First-principles data

| Crystal | Space group | Case | Theory | Remark | Result |
|---|---|---|---|---|---|
| reaction of Si(OSiH3)(SiH3)2-H with water, assisted by NH3, in aqueous solution that breaks the Si-H bond (a cluster representing silicon's native oxide) | - | extra explicit waters: 3, etchant: 1 M, mechanism: associative | LC-ωPBE-D3(BJ)/SMD//B3LYP-D4 | this method missed its lab check; the change with temperature is unreliable | log10(k_Eyring/s⁻¹) per bond at 80 °C with 1 mol/L etchant 1.6 |
| La,Sc-codoped polar orthorhombic (Pca2_1) ZrO2 with La on 6.25% and Sc on 6.25% of the cation sites and compensating vacancies on 3.12% of the O sites | - | no applied stress, one quasirandom Zr28La2Sc2O62 supercell, lowest-energy route found for polarity inversion of 32 f.u., path unconstrained | LDA | not checked against measurements; a more distorted form of the stress-free polar phase is lower; the saddle is unconfirmed | energy barrier to polarisation reversal, ΔEb 1.7 meV per formula unit |
| a free-standing (001) film of 6 cation layers cut from polar orthorhombic (Pca21) Hf0.5Zr0.5O2 | - | polar axis c, Hf and Zr in alternate planes, with 2 × (O added as a peroxide) on each face per 26 Å² cell, faces named by its polarization as cut | PBEsol on r²SCAN+rVV10 geometries | not checked against measurements; the film left that phase as it relaxed, and what it became depends on the search | vacuum level step across the film (positive-polarization side minus negative-polarization side) 0.02 eV |
| molybdenum carbide (Mo2C) | Pbcn | Re hopping between interstitial positions, lattice constants a < c < b | r2SCAN | - | Bader charge on Re in the most stable configuration 0.26 e; magnetic moment of the rhenium atom in the minimum-energy configuration 0 Bohr magnetons; defect relaxation volume in the ground state 15.8 Å3; minimum Re-C distance in the ground state 2.00 angstrom; minimum Re-Mo distance in the ground state 2.39 angstrom |
| Al3Y intermetallic | P63/mmc | randomly distributed Y vacancies, defect-to-lattice-site ratio 6.2:100, corresponding to 25% of the yttrium positions | PBEsol | a cell changed shape, which a film might not allow | g(EF), electronic density of states per atom at the Fermi level 0.36 states/(eV atom) |
| Al3Ti intermetallic | I4/mmm | isolated [110] wire in vacuum, 0.94 nm in diameter,, D0₂₂ phase, 24 atoms per 1D unit cell, Al18Ti6 | r2SCAN | not checked against measurements; magnetic here, unlike the bulk, perhaps spuriously | per-atom excess energy E_exc vs. bulk (0 K) 0.754 eV atom⁻¹; excess energy per unit nominal surface area at 0 K 1.82 J/m^2 |
| gaseous Co(CO)(NO)(NMe3)⁻ | - | doublet, anion of: carbonyl(nitrosyl)(trimethylamine)cobalt | ωB97X-D3(BJ) | - | Hirshfeld partial charge on cobalt -0.13 e; Hirshfeld charge on the CO ligand -0.44 e; Hirshfeld charge on the nitrosyl ligand -0.49 e; q_Hirshfeld(NMe3) 0.05 e; integrated spin density on the Co atom (Hirshfeld partitioning) -1.16; spin population (Hirshfeld) of coordinated CO 0.50 |
| clean RuAl(110) surface | - | ordered monolayer of the phosphonic acid C2H7O3P (R-PO(OH)2 → RPO3H* + ½ H2, R = ethyl), packing density 3.19 molecules/nm², 2 per supercell | rev-vdW-DF2 | this kind of calculation missed its lab check; r2SCAN+rVV10's magnetism here may be an artefact | monolayer height, measured from the uncoated surface's highest atom to the molecules' highest atom with H omitted 4.5 angstrom |
| reaction IrO(MeCp)* → Ir(MeCp)* + O* on Ir(100) | - | - | harmonic transition-state theory on RPBE//rev-vdW-DF2 | an adsorbate's ring lies on the surface, and has nearly left its metal | log10 of the rate constant of the forward reaction in s⁻¹ at 200 °C 3.7; log10 of the rate constant of the forward reaction in s⁻¹ at 300 °C 5.2; log10 of the rate constant of the forward reaction in s⁻¹ at 400 °C 6.3 |
| c-In2O3 | - | Cd_In, In site surrounded by 6 O atoms averaging 2.19 Å away, m_tot(q = 0) = 1 μB, m_tot(q = -1) = 0 μB | r2SCAN | from an extrapolated curve; such values missed their lab check | E(q = 0, Req of q = -1) − E(q = 0, Req of q = 0) 0.44 eV; dimensionless Huang–Rhys coupling constant S for the defect relaxing in charge state 0 from its charge -1 geometry 9.7 |
| Ruddlesden-Popper Sr5Ti4O13 with 2 Al on Ti sites and 1 O vacancy per 2 formula units | - | lowest-energy ordering found, relaxed to zero stress, SG C2, in-plane axes of the ideal Ruddlesden-Popper cell labeled a ≤ b | PBEsol on r²SCAN+rVV10 geometries | not checked against measurements | mean Born effective charge Z*aa of Al 3.96 e; mean aluminum dynamical effective charge along the b axis 3.96 e; mean cc component of the Born effective charge tensor of Al 2.40 e; mean Born effective charge Z*aa of O -2.88 e; mean oxygen dynamical effective charge along the b axis -2.88 e; mean cc component of the Born effective charge tensor of O -2.73 e |
| H_i near the a-Al2O3/1L-MoS2 interface | - | 2.4 Å into the amorphous Al2O3 from interface 1, bonded to 1 O at charge +1, bonded to 1 H at charge -1, Fermi level at the VBM of monolayer MoS2, against H2 molecules | HSE06+D3(BJ) | one site in one model; not checked against measurements | formation energy of the defect with charge q = 0 2.21 eV |
| magnesium zinc oxide (MgZnO2) | Pmc21 | Cr_Zn, ordered phase of the alloy, optimal growth conditions for incorporation, chemical potentials of -1.46 eV (Cr) and 0 eV (Zn) relative to their elemental references | r²SCAN with HSE06 band edges | the host itself is unstable; the chemical potentials are unsure; an unsure finite-size correction; not checked against measurements | formation energy E_f of the defect with charge +3 for a Fermi level at the top of the valence band -3.11 eV; formation energy E_f of the defect with charge +2 for a Fermi level at the top of the valence band -3.26 eV; formation energy with the Fermi level at midgap 0.60 eV |
| Ge(111), with one H on each top Ge atom, after replacing 7.2 H per nm² by Br | - | reaction H(surface) + HBr(g) → Br(surface) + H2(g), 1.25 nm² cell | RPBE//r²SCAN+rVV10 | r2SCAN+rVV10 missed its lab check on metals | mean reaction energy between zero coverage and this coverage -0.49 eV; ΔEr averaged over the coverage interval starting at 4.8 nm⁻² and ending at this coverage -0.28 eV |
| intermediate in the aqueous cleavage of the Si-C bond of Si(OH)2F-CH3 (a cluster model of a low-k organosilicate) by F⁻ with NH4⁺ | - | 3 further explicit waters, etchant at 1 mol/L, its parts already together, associative path; at this point: adduct | ωB97M-V/SMD//B3LYP-D4 | - | Si–C(leaving group) Wiberg bond index 0.77; net atomic charge of the silicon centre from intrinsic atomic orbitals 1.86 e; IAO charge on the leaving C -0.93 e |
| amorphous Ga2O3 (a-Ga2O3) | - | Ga atom (bonded to 5 O at 1.89 to 2.02 Å), melt-quench model no. 6, without defects | r²SCAN with semicore states | such values missed their lab check; a learned potential made the glass | C_Q(⁷¹Ga) -19.3 MHz |
| substitutional Pt on the S site in freestanding 1T-HfS2 monolayer | - | - | r²SCAN+rVV10 | the same atoms are lower as another defect; an unsure charge correction; such values missed their lab check | (0/2+) CTL above the VBM -0.28 eV; (0/2+) CTL below the CBM 1.91 eV; vacuum-aligned ε(+2/0) -6.99 eV |
| interstitial O in a-InGaZnO4 at a reduced density of 5.53 g/cm³ | - | relative to (1/2)O2 with EF at the CB minimum, site whose relaxed q = 0 state is a peroxy group, bonds in Å: first O to Ga 1.94 and In 2.19, second O to Ga 2.02 and In 2.14 | HISS | a learned potential made the glass; not checked against measurements, and a related check on crystals missed; one site in one model | formation energy at charge 0 0.97 eV; formation energy at charge -2 -2.25 eV |
| non-crystalline CaMgSi2O6 | - | reaction Ca-O + H2 → Ca-H + H-O of one molecule with one Ca-O bond, one 2.33 Å bond picked as representative, attacked Ca with 8 O and leaving O with 1 Si + 1 Mg + 2 Ca at 84°/91°/140° to the bond | r²SCAN+rVV10 | barely checked against measurements; a learned potential made the glass; other bonds change too; probably about 0.2 eV too low, to judge by coupled cluster on molecules; the search is unsure in glasses with a metal; includes the molecule's move from another atom, where it may react more easily | E_act with respect to the molecule's most favorable state next to the bond 1.50 eV |
| inward migration of O at Si-terminated C49-TiSi2(021) | - | axes a < c < b, 1.2 O atoms/nm², from its most stable site up to 2.37 Å deep to that 2.37 to 4.73 Å deep | RPBE + harmonic transition-state theory on rescaled rev-vdW-DF2 geometries and vibrations | not checked against measurements; the real surface would probably be partly covered by its own adatoms; metastable, as a structure with a displaced host atom lies lower | log10 k (k in s⁻¹) at 200 °C 2.2; log10 k (k in s⁻¹) at 300 °C 4.1; log10 k (k in s⁻¹) at 400 °C 5.4 |
| MoBr4* → MoBr3* + Br* on Mo(110) precovered with 3.6 C2H5/nm² | - | 1.12 nm² surface supercell | r²SCAN+rVV10//rev-vdW-DF2 | the same calculation in rev-vdW-DF2 missed its lab check on clean surfaces' barriers; the saddle has no imaginary mode on a rigid slab; the clean surface's value is doubtful; an earlier saddle may be higher; further bonds break past the saddle | transition-state destabilization relative to the clean surface, both energies referenced to the gas (positive = less stable) 1.86 eV |
| polar o-HfO2 with 6.25% of the cations replaced by Sr and 3.12% of the O sites left vacant as compensation | - | (111) film, equibiaxial strain 0%, one SQS realization (Hf30Sr2O62), lowest unconstrained path found for polarization switching in 32 f.u. | PBEsol | not checked against measurements | energy barrier to polarisation reversal, ΔEb 26.3 meV per formula unit |
| the reaction N2H4* → 2 NH2* on Ru(10-15) precovered with 0.6 cymene per nm² | - | 1.69 nm² cell, cymene: p-cymene | rev-vdW-DF2 | not checked against measurements; the search may have missed a lower arrangement of the layer | reaction energy for separately adsorbed reactants and products -2.47 eV |
| SiH3SiHSiH3* on CH2CHCH2-precovered Ni-terminated δ-Ni2Si(100) (cell axes ordered b < a < c, 2.9 CH2CHCH2 per nm²) | - | 1.05 nm² surface supercell | RPBE//rev-vdW-DF2 | the same calculation in rev-vdW-DF2 missed its lab check on clean surfaces; the layer rearranges into a higher form than its reference, and a lower one may exist; an adsorbate has partly split; an adsorbed state may be short-lived | energy of formation from SiH4(g) and H2(g) -0.05 eV |
| amorphous In-Ga oxide (In:Ga = 1:2) | - | Ga atom (bonded to 4 O; to 5 O without the defect; 2.29 Å from the defect) at an O vacancy holding one H (charge -1; as H on metal; the missing O was bonded to 1 In and 3 Ga; nearest metals Ga at 1.4 Å, Ga at 2.0 Å, Ga at 2.3 Å, In at 3.1 Å and Ga at 3.3 Å) | r2SCAN | not checked against measurements; a learned potential made the glass; metals trap two of the electrons, and in HSE06 such forms are almost never as stable as charge +1; without the cell's charged background, about 0.2 eV higher per unit of positive charge; with the core hole its sign may differ | initial-state ΔBE(Ga 1s) vs. the Ga mean in the defect-free film 0.24 eV; ΔEB(Ga 1s, initial state) with respect to the same site in the defect-free cell 0.29 eV |
| an extra Ir atom in amorphous Y2Si2O7 | - | Fermi level at mid-gap | r2SCAN | not checked against measurements; a learned potential made the glass | stable charge state q 1 e |
| gaseous Pt(hfac) | - | name: (hexafluoroacetylacetonato)platinum | ωB97M-V//ωB97X-D3(BJ) | not checked against measurements | adiabatic ionization potential 8.22 eV |
| an extra In atom in amorphous Ta3N5 | - | Fermi level at mid-gap | HSE06 on r²SCAN geometries | not checked against measurements; a learned potential made the glass | stable charge state q 3 e |
| the gas-phase silylation Cu(acac)2 + SiHCl3 → Cu(SiCl3)(acac) + Hacac | - | Hacac: acetylacetone (enol), acac: acetylacetonate | transition-state theory with Eckart tunneling on r²SCAN-D4//ωB97X-D3(BJ) | not checked against measurements | log10 k at 100 °C (high-pressure limit, k in cm³ molecule⁻¹ s⁻¹) -29.4; log10 k at 200 °C (high-pressure limit, k in cm³ molecule⁻¹ s⁻¹) -26.3; log10 k at 300 °C (high-pressure limit, k in cm³ molecule⁻¹ s⁻¹) -24.3; log10 k at 400 °C (high-pressure limit, k in cm³ molecule⁻¹ s⁻¹) -22.9 |
| Σ13 (320)[001] symmetric tilt grain boundary in fcc Cu | - | T = 0 K, tension along the boundary normal with fixed in-plane cell, bicrystal of 50 sites, 3.6 Å wide at its narrowest, 13 Å boundary separation | PBEsol | not checked against measurements | fractional change in ideal strength under tension relative to the perfect lattice pulled identically in its smallest cell -13.7 % |
| bare rutile-type TiO2(110) | - | recoil ejection of O from the surface, O atom 1.11 Å below the topmost atom, with 3 O-Ti bonds to the surface, recoil along the outward surface normal, 1.15 nm² cell, 0 K | r²SCAN+rVV10 on r²SCAN geometries | not checked against measurements | vertical dissociation energy for removing a neutral oxygen atom at fixed geometry 9.10 eV |
| monoclinic HfO2 | - | Si_Hf-W_Hf complex, minimum-energy configuration at every charge state | HSE06 | the supercell may bias an open shell's anisotropy; not checked against measurements | formation energy sensitivity to equibiaxial tensile strain in the (001) plane for the defect with charge 0, ∂E_form/∂ε 100 meV/%; formation energy change per unit tensile strain under [100] uniaxial stress, defect charge 0 -10 meV/% |